Te2Se [R3m]
functional: HSE06+D3(BJ)
remark: doubtful: it includes the strain energy of another functional's geometry
formation energy: 0.10 eV per atom

SrRhBi [P21/m]
functional: hybrid DFT (HSE06)
remark: doubtful: it includes the strain energy of another functional's geometry
formation energy: -0.67 eV per atom